crystal & system & theory & remark & result \\
\hline
TiN(001)–amorphous Ta2O5–TiN(001) junction & Ti atom (bonded to 5 N at 2.05 to 2.15 Å and 1 O at 2.21 Å; in the electrode's outer plane) in a stack & r2SCAN ΔSCF & atoms' shifts narrowly missed their lab check; one small model of the interface & Ti 2p3/2 binding energy relative to the Fermi level, calibrated to one measured line 455.37 eV; Ti 2p binding energy shift relative to the average peak position in the electrode interior 0.25 eV \\
reaction of WOF4 with SiH4 to form WO(SiH3)F3 and HF in the gas phase & - & r2SCAN-D4//ωB97X-D3(BJ) (ωB97X-V for some structures) & not checked against measurements & enthalpic barrier at 298 K from infinitely separated reactants along the singlet reaction path 175.9 kJ mol⁻¹ \\
the gas-phase dissociative ionization e⁻ + MgI(OH) → Mg(OH) + I⁺ + 2 e⁻ & - & r2SCAN-D4//ωB97X-D3(BJ) & not checked against measurements & thermochemical reaction threshold ΔE(0 K) 13.79 eV \\
step from cyclo[C(C(CH)(CH2))CCHC(CH2)CHCH]* and O* (initial state) to cyclo[C(C(C)(CH2))CCHC(CH2)CHCH]* and OH* (final state) on the Ru(10-15) facet & - & optB88-vdW//rev-vdW-DF2 & the same calculation in rev-vdW-DF2 missed its lab check & transition-state energy relative to the separately adsorbed reactants 1.61 eV \\